| formula | method | theoretical density [g/cm^3] | decomposition energy ΔEd (compound minus competing phases) [meV per atom] | cohesive energy (E_coh) [eV per atom] | experiment |
|---|---|---|---|---|---|
| demicheleite-(Cl) (bismuth thiochloride) | r2SCAN+rVV10 | 5.95 | -36 | 3.14 | density = 6.04 g/cm³ (298 K, X-ray) |